- fluorinated (111) surface of bixbyite In2O3 with 3.4 bridging F atoms per nm², following adsorption of 4.5 HF per nm², surface unit cell of 1.78 nm²: r2SCAN+rVV10 (remark: a rebuilt layer, which a real surface needn't reach; from a provisional projection) ICOHP(H-O), mean for added H bonded to 1 O -9.12 eV, mean H-O bond order (ICOBI) for added H bonded to 1 O 0.74
- initially clean anatase TiO2(101) after adsorption of 5.2 HBr/nm², surface unit cell of 1.16 nm²: r2SCAN+rVV10 (remark: from a provisional projection) ICOHP(H-O), mean for added H bonded to 1 O -9.17 eV, mean H-O bond order (ICOBI) for added H bonded to 1 O 0.75
- MgO(111) (hydroxylated, initial bridging OH: 13.1 nm⁻², HF adsorbed: 1.1 nm⁻²), surface unit cell of 0.92 nm²: r2SCAN+rVV10 (remark: a rebuilt layer, which a real surface needn't reach; from a provisional projection) ICOHP(H-O), mean for added H bonded to 1 O -9.08 eV, mean H-O bond order (ICOBI) for added H bonded to 1 O 0.83
- 1.8 HF per nm² adsorbed on hydroxylated wurtzite ZnO(0001) with 5.6 bridging OH per nm², surface unit cell of 1.08 nm²: r2SCAN+rVV10 (remark: a rebuilt layer, which a real surface needn't reach; from a provisional projection; the polar slab has an unscreened field) ICOHP(H-O), mean for added H bonded to 1 O -9.09 eV, mean H-O bond order (ICOBI) for added H bonded to 1 O 0.72
- fluorinated (010) face of β-phase Ga2O3 in a rearranged configuration with both terminal and bridging F atoms, after adsorbing 0.7 molecules of HF per square nanometer, surface unit cell of 1.37 nm²: r2SCAN+rVV10 (remark: a rebuilt layer, which a real surface needn't reach; from a provisional projection) ICOHP(H-O), mean for added H bonded to 1 O -9.12 eV, mean H-O bond order (ICOBI) for added H bonded to 1 O 0.73
- initially adsorbate-free monoclinic ZrO2(-111) after uptake of 0.8 HF per nm², surface unit cell of 1.33 nm²: r2SCAN+rVV10 (remark: from a provisional projection) ICOHP(H-O), mean for added H bonded to 1 O -9.32 eV, mean H-O bond order (ICOBI) for added H bonded to 1 O 0.80
- hydroxylated α-Al2O3(0001) with 15.3 × 10¹⁴ bridging OH cm⁻² and 1.5 × 10¹⁴ adsorbed HCl cm⁻², surface unit cell of 1.37 nm²: r2SCAN+rVV10 (remark: from a provisional projection) ICOHP(H-O), mean for added H bonded to 1 O -6.67 eV, mean H-O bond order (ICOBI) for added H bonded to 1 O 0.53
- a rearranged form of amorphous HfO2 with F, after adsorbing 3.3 HF per nm², 1.20 nm² cell: r2SCAN+rVV10 (remark: a rebuilt layer, which a real surface needn't reach; from a provisional projection; one patch of a glass that a learned potential made) ICOHP(H-O), mean for added H bonded to 1 O -9.07 eV, mean H-O bond order (ICOBI) for added H bonded to 1 O 0.73